Within PET-OMat-S (machine-learned potential), TiFe₂Ga₅ [I4/mmm, no. 139] is found to have a second-order elastic constant C44 of 55.47 GPa, a ν (Hill average) of 0.314, an aggregate compressional wave velocity VP of 4.745 km s⁻¹, a transverse acoustic velocity vT in polycrystalline form of 2.471 km s⁻¹ and a θD^el of 338.4 K. AgTl₅ [I4/mcm, no. 140] was studied in PET-OMat-S (machine-learned potential), where its second-order elastic constant C44 equals 4.05 GPa, its ν (Hill average) equals 0.433, its aggregate compressional wave velocity VP equals 1.709 km s⁻¹, its transverse acoustic velocity vT in polycrystalline form equals 0.588 km s⁻¹ and its θD^el equals 63.88 K. Hf2PtS6 [P-3m1] was studied in PET-OMat-S+D3(BJ) (machine-learned potential), where its second-order elastic constant C44 equals 17.26 GPa and its ν (Hill average) equals 0.218. ZnPb3S4 [R-3m] was studied in PET-OMAD-S (machine-learned potential), where its second-order elastic constant C44 equals 33.06 GPa and its ν (Hill average) equals 0.409. Ti₂MoPd [P4/mmm, no. 123] was studied in EAM (force field), where its second-order elastic constant C44 equals 91.90 GPa, its ν (Hill average) equals 0.340, its aggregate compressional wave velocity VP equals 5.599 km s⁻¹, its transverse acoustic velocity vT in polycrystalline form equals 2.755 km s⁻¹ and its θD^el equals 360.7 K. Within MACE-MPA-0 (machine-learned potential), Y₆IrO₁₂ [R3̄, no. 148] is found to have a second-order elastic constant C44 of 65.44 GPa, a ν (Hill average) of 0.313, an aggregate compressional wave velocity VP of 6.199 km s⁻¹, a transverse acoustic velocity vT in polycrystalline form of 3.236 km s⁻¹ and a θD^el of 448.5 K. TaFeAgO₆ [P312, no. 149] was studied in MACE-MPA-0 (machine-learned potential), where its second-order elastic constant C44 equals 11.89 GPa, its ν (Hill average) equals 0.429, its aggregate compressional wave velocity VP equals 4.167 km s⁻¹, its transverse acoustic velocity vT in polycrystalline form equals 1.471 km s⁻¹ and its θD^el equals 216.8 K. Within PET-OMat-S (machine-learned potential), Hf₃Si₃N₈ [R3, no. 146] is found to have a second-order elastic constant C44 of 86.27 GPa, a ν (Hill average) of 0.291, an aggregate compressional wave velocity VP of 6.037 km s⁻¹, a transverse acoustic velocity vT in polycrystalline form of 3.275 km s⁻¹ and a θD^el of 477.3 K. Mg₂TaPt₄Si₃ [P4̄m2, no. 115] was studied in PBEsol, where its second-order elastic constant C44 equals 23.58 GPa, its ν (Hill average) equals 0.402, its aggregate compressional wave velocity VP equals 4.397 km s⁻¹, its transverse acoustic velocity vT in polycrystalline form equals 1.780 km s⁻¹ and its θD^el equals 234.7 K. Pu₂Pt₂Ge [P4/mbm, no. 127] was studied in PET-OMat-S (machine-learned potential) (remark: not the ground state), where its second-order elastic constant C44 equals 31.87 GPa, its ν (Hill average) equals 0.376, its aggregate compressional wave velocity VP equals 3.069 km s⁻¹, its transverse acoustic velocity vT in polycrystalline form equals 1.366 km s⁻¹ and its θD^el equals 165.2 K. HgMg3S3Te [R3m] (on the lattice of HgCd3S3Te) was studied in PBEsol, where its second-order elastic constant C44 equals 13.77 GPa, its ν (Hill average) equals 0.315, its aggregate compressional wave velocity VP equals 3.977 km s⁻¹, its transverse acoustic velocity vT in polycrystalline form equals 2.068 km s⁻¹ and its θD^el equals 229.4 K. Within PBEsol, B2 NiHf [Pm3̄m, no. 221] is found to have a second-order elastic constant C44 of 47.74 GPa, a ν (Hill average) of 0.383, an aggregate compressional wave velocity VP of 4.189 km s⁻¹, a transverse acoustic velocity vT in polycrystalline form of 1.825 km s⁻¹ and a θD^el of 245.9 K. Ta₄Ru₅ [I4/mmm, no. 139] was studied in PET-OMat-S (machine-learned potential), where its second-order elastic constant C44 equals 133.2 GPa, its ν (Hill average) equals 0.334, its aggregate compressional wave velocity VP equals 4.956 km s⁻¹, its transverse acoustic velocity vT in polycrystalline form equals 2.477 km s⁻¹ and its θD^el equals 329.2 K. Within SevenNet-0 (machine-learned potential), CdAl₄Sb₄Se [R3m, no. 160] is found to have a second-order elastic constant C44 of 14.72 GPa, a ν (Hill average) of 0.348, an aggregate compressional wave velocity VP of 3.983 km s⁻¹, a transverse acoustic velocity vT in polycrystalline form of 1.921 km s⁻¹ and a θD^el of 206.8 K. FePt6In [P4/mmm] was studied in PET-OMat-S (machine-learned potential), where its second-order elastic constant C44 equals 73.34 GPa, its ν (Hill average) equals 0.367, its aggregate compressional wave velocity VP equals 3.946 km s⁻¹, its transverse acoustic velocity vT in polycrystalline form equals 1.811 km s⁻¹ and its θD^el equals 242.5 K. Within PET-OMat-S (machine-learned potential), La₂TaPt₄Si₃ [P4̄m2, no. 115] is found to have a second-order elastic constant C44 of 61.55 GPa, a ν (Hill average) of 0.356, an aggregate compressional wave velocity VP of 4.192 km s⁻¹, a transverse acoustic velocity vT in polycrystalline form of 1.981 km s⁻¹ and a θD^el of 247.9 K.